Computed values

r2SCAN+rVV10 gives Br6 Ca1 Rb1 Y1 (P-31c) a mean Bader charge (Rb) of 0.87 e, a mean Bader charge (Ca) of 1.56 e, a mean Bader charge (Y) of 2.10 e and a mean Bader charge (Br) of -0.76 e. r²SCAN gives La2 Pd9 Zr1 (P4/mmm) a mean Bader charge (La) of 1.46 e, a mean Bader charge (Zr) of 1.81 e and a mean Bader charge (Pd) of -0.52 e. r2SCAN+rVV10 predicts that C11H9Cl2N3O (P-1) has a mean Bader charge (C) of 0.33 e, a mean Bader charge (H) of 0.09 e, a mean Bader charge (O) of -1.19 e, a mean Bader charge (N) of -0.96 e and a mean Bader charge (Cl) of -0.21 e. r²SCAN gives As4 Hf2 Ni2 Pd2 Ti1 (Pm) a mean Bader charge (Hf) of 1.72 e, a mean Bader charge (Ti) of 1.43 e, a mean Bader charge (Ni) of -0.17 e, a mean Bader charge (Pd) of -0.47 e and a mean Bader charge (As) of -0.90 e. r²SCAN predicts that Ni2Pt6Al (C2/m) has a mean Bader charge (Ni) of 0.44 e, a mean Bader charge (Pt) of -0.52 e and a mean Bader charge (Al) of 2.21 e. r2SCAN+U predicts that Cu1 Fe1 Mn1 O4 (P4122) has a mean Bader charge (Cu) of 0.87 e, a mean Bader charge (Mn) of 1.95 e, a mean Bader charge (Fe) of 1.89 e and a mean Bader charge (O) of -1.18 e. r²SCAN predicts that Au1 Mg8 Pd2 (C2/m) has a mean Bader charge (Mg) of 1.44 e, a mean Bader charge (Pd) of -3.93 e and a mean Bader charge (Au) of -3.68 e. r²SCAN gives Ag1 Sn1 Zr1 (Pnma) a mean Bader charge (Zr) of 1.28 e, a mean Bader charge (Ag) of -0.66 e and a mean Bader charge (Sn) of -0.62 e. r²SCAN gives CaLaNiZn (Amm2) a mean Bader charge (Ca) of 1.29 e, a mean Bader charge (La) of 1.10 e, a mean Bader charge (Ni) of -1.31 e and a mean Bader charge (Zn) of -1.08 e. r²SCAN gives Y4IrSn3 (Pmm2) a mean Bader charge (Y) of 1.59 e, a mean Bader charge (Ir) of -2.22 e and a mean Bader charge (Sn) of -1.38 e. r2SCAN+rVV10 predicts that Au1 P1 Se3 Sn1 (P-1) has a mean Bader charge (Au) of -0.05 e, a mean Bader charge (Sn) of 0.95 e, a mean Bader charge (P) of 0.35 e and a mean Bader charge (Se) of -0.42 e. r2SCAN+rVV10 predicts that C15H17N3O3S (P-1) has a mean Bader charge (C) of 0.32 e, a mean Bader charge (H) of 0.10 e, a mean Bader charge (O) of -1.18 e, a mean Bader charge (N) of -0.98 e and a mean Bader charge (S) of -0.08 e. r²SCAN gives CaZrIr4 (F-43m) a mean Bader charge (Ca) of 1.34 e, a mean Bader charge (Zr) of 1.78 e and a mean Bader charge (Ir) of -0.78 e. r2SCAN+rVV10 predicts that Au1 Cl2 I3 Rb6 (C2/m) has a mean Bader charge (Rb) of 0.83 e, a mean Bader charge (Au) of -0.79 e, a mean Bader charge (I) of -0.81 e and a mean Bader charge (Cl) of -0.86 e. r²SCAN gives Co1 Fe1 Pt2 (P4/mmm) a mean Bader charge (Fe) of 0.87 e, a mean Bader charge (Co) of 0.51 e and a mean Bader charge (Pt) of -0.69 e. r²SCAN gives Sb1 Sc8 (I4/mmm) a mean Bader charge (Sb) of -2.29 e.